formula & case & theory & remark & result \\
\hline
gaseous CoCl2(OMe2) & name: dichloro(dimethyl ether)cobalt & binary-encounter-Bethe (BEB) theory on Hartree-Fock orbitals with an ωB97M-V threshold & not checked against measurements; Hartree-Fock's electronic state may differ from DFT's & total cross section for ionization by electron impact at 10 eV 0.0363 Å²; total cross section for ionization by electron impact at 12 eV 0.420 Å²; total cross section for ionization by electron impact at 15 eV 2.14 Å²; total cross section for ionization by electron impact at 20 eV 5.36 Å²; total cross section for ionization by electron impact at 30 eV 10.2 Å²; total cross section for ionization by electron impact at 50 eV 14.6 Å² \\
transition state for SiCl3(CH2CH2CH3) + SiH3OH → SiCl2(OSiH3)(CH2CH2CH3) + HCl in the gas phase & singlet path; second reactant: a molecular model of a lone silanol, in its smallest model; surface modeled: silica & ωB97X-D3(BJ) & - & abs(ν_imag) 203 1/cm; net charge of the first reactant fragment from Hirshfeld population analysis -0.18 e \\
CHNH* → HCN* + H* on Ru(10-15) & - & optB88-vdW//rev-vdW-DF2 & not checked against measurements & reaction energy for separately adsorbed reactants and products -0.41 eV \\
a-Si2N2O (1.7 NH2 nm⁻², 3.4 OH nm⁻², 3.4 NH nm⁻²) & etch step (*NH)2(*O)Si(OH) + HCl(g) → (*NH)(*O)SiCl(OH) + *NH2 (HCl breaking the Si-N back bond), Si center, neighbors before reaction O (1.62 Å), O (1.66 Å), N (1.70 Å) and N (1.73 Å), scission of the 1.73 Å bond, 1.18 nm² cell & HSE06-D3(BJ)//r2SCAN+rVV10 & r2SCAN+rVV10 missed its lab check on barriers; a higher saddle may lie on the way; a proton is already shared or passed in the adsorbed state; its edge-sharing tetrahedra may be unusually reactive; one patch of a glass that a learned potential made; one site of one small amorphous model; the saddle covers only a later part of the step; the surface is metastable, as it has a lower form & forward barrier from the adsorbed state 0.89 eV \\